Computed values

[r2SCAN] Ti5NiN (space group C2/m, No. 12): cell volume per atom = 14 Å3/atom
[r2SCAN] Na2FeAlMo2O10 (space group P-6m2, No. 187): cell volume per atom = 13 Å3/atom
[r2SCAN] Ni9Ge (space group Pmmm, No. 47): cell volume per atom = 11 Å3/atom
[r2SCAN] Bi2SnO6 (space group Pna21, No. 33): cell volume per atom = 14 Å3/atom
[r2SCAN] CaCdSe2 (space group P63/mmc, No. 194): cell volume per atom = 25 Å3/atom
[r2SCAN] CaNbV2N5 (space group Cmcm, No. 63): cell volume per atom = 11 Å3/atom
[r2SCAN+rVV10] LiScGeS4 (space group Pnma): cell volume per atom = 20 Å3/atom
[r2SCAN+U] Ni3O4 (space group Imma, No. 74): cell volume per atom = 10 Å3/atom
[r2SCAN] Ca4SiO2 (space group Pnma, No. 62): cell volume per atom = 20 Å3/atom
[r2SCAN] Na3Os5Pb2 (space group P-3m1): cell volume per atom = 22 Å3/atom
[r2SCAN] MoNiIrSi2 (space group I4/mmm): cell volume per atom = 13 Å3/atom
[r2SCAN+U] SrTi3O4 (space group P21): cell volume per atom = 13 Å3/atom